Calculated properties

At the PBEsol+SOC level, tetragonal titanium tungsten boride (Ti2WB2) (P4/mbm, #127) shows a density of states within about 0.2 eV of the Fermi level of 0.484 states/eV per atom.
At the r2SCAN+SOC level, tetragonal ordered Ba0.25Ca0.75S (P4/mmm, #123) (under an applied pressure of 2 GPa) shows a volume of 25 Å³/atom.
According to SevenNet-0 (machine-learned potential), tetragonal lead zinc sulfide (Pb4ZnS5) (I-4m2, #119) has a volume of 32 Å³/atom.
According to GGA-PBEsol, cubic barium calcium gold antimonide (BaCaAuSb) (F-43m, #216) (remark: without LO-TO splitting) has a highest zone-center phonon of 133 cm-1.
According to HSE06 hybrid DFT, rhombohedral Mg2Ni3In intermetallic (R-3m, #166) has a density of states within about 0.2 eV of the Fermi level of 0.379 states/eV per atom.
According to WC, tetragonal Mg4Na2Cs2SbAs3 (I4mm, #107) ((001)-plane biaxial strain: -3.6%) has a volume of 29 Å³/atom.
At the GGA-PBEsol level, NaAlSnTeSe3 (P1) shows an electron effective mass of 0.60 m_e.
According to r2SCAN meta-GGA, trigonal indium gallium aluminum nitride (InGa2Al3N6) (P3m1, #156) has a volume of 12 Å³/atom.
At the MS2 level, VGaF6 (R-3) (+2.25% biaxial strain in the (0001) plane, other dimensions held) shows a largest spin moment on one atom of 1.817 μB.
According to GGA-PBEsol, monoclinic mercury nitride (HgN2) (C2/m, #12) (remark: doubtful) has a volume of 25 Å³/atom.
According to r2SCAN+D3(BJ)+SOC, Ba2N2F (C2/c) has a formation energy of -1.8 eV/atom.
According to GGA-PBEsol, NaBa4CuC2O10 (I-42m) (at 3 GPa) has a volume of 14 Å³/atom.
According to HISS, TiCu2Al (Fm-3m) has a calculated band gap of 0.0 eV.
According to GGA-PBEsol, monoclinic Ga5N2PSbAs (Cm, #8) has a density of states within about 0.2 eV of the Fermi level of 0.106 states/eV per atom.
At the r2SCAN meta-GGA level, InB3N4 (P-43m) shows a lattice constant a of 4.012 Å, a density of 5.228 g/cm³, a mean distance to the nearest neighbour of 1.711 Å, a shortest distance from In to its first shell of neighbours of 1.969 Å and a longest distance from In to its first shell of neighbours of 1.969 Å.
According to r2SCAN+D4, Rb4AuI3 (Cmmm) (at 6 GPa) has a volume of 36 Å³/atom.